compound  symmetry  system  method  theoretical largest Eg near the Fermi energy [eV]  theoretical energy gap between occupied and unoccupied states [eV]
CdZn5S3Se3  R3, rhombohedral  -  DD-RSH-CAM  2.843  2.843
Ga3P2As  P63mc, hexagonal  gallium-site indium (next to 1 As and 3 P), substituted fraction x = 1/24  MN15  3.183  3.183